First-principles data

With r2SCAN+rVV10, we obtain for an F atom (bonded to B, and to Al of the surface; one of 2 alike) of intact adsorbed BF3 on bare AlN(10-10) (coverage 1.08 per nm²) (remark: at best metastable, as a reacted form is lower; a bond of the surface opens) a d_F-B of 1.51 angstrom, a F(adsorbate)-Al(surface) bond distance of 1.86 angstrom and a vertical distance above the highest heavy atom of the adsorbate-free surface of 1.9 angstrom.